Calculated properties

Mn2SSe2 (R-3m), 2D sheet, 1 layer; rVV10; density of states within about 0.2 eV of the Fermi energy: 0.520 states/eV per atom; spin polarization near the Fermi level: 19.94 %; highest spin magnetic moment among all atomic sites: 3.637 μB
HfSnS4 (C2/m), Cl-for-S substitution (next to 2 Hf and 1 Sn), 1 in 24; PBEsol (remark: doubtful: it includes the strain energy of another functional's geometry); energy of substitution: -1.42 eV
HgZn3STe3(11-20) (P3m1), 8.5 Å film; HSE12s; computed band-gap energy: 2.24 eV
As2Se3 (P-3m1), sheet, 2 layers; HSE06+D3; valence band maximum below the vacuum level: 5.52 eV
AuAl7 (Fm-3m), neutral Al vacancy (next to 10 Al and 2 Au), 64-atom cell, Au-rich; r²SCAN-L (remark: doubtful: it includes the strain energy of another functional's geometry); formation enthalpy: 0.30 eV
Cs2TlMnCl6 (Fm-3m), neutral Cl vacancy, 40-atom cell; r2SCAN; density of states within about 0.4 eV of the Fermi energy: 0.135 states/eV per atom; spin polarization near the Fermi level: 96.27 %; M_tot per cell: 17 μB; highest spin magnetic moment among all atomic sites: 4.243 μB
chalcopyrite ZnSnAs2 (I-42d), Ga substituting for Zn, 1 in 8; r2SCAN; computed E_LUMO − E_HOMO: 0.000 eV
SiC2N4 (Pn-3m); LDA; onset of the high-absorption region (α ≥ 10/μm): 4.366 eV; R(589 nm): 8.091 %; real refractive index (589 nm): 1.795; extinction coefficient at 589 nm: 0.000; real refractive index (193 nm): 1.174; extinction coefficient at 193 nm: 1.157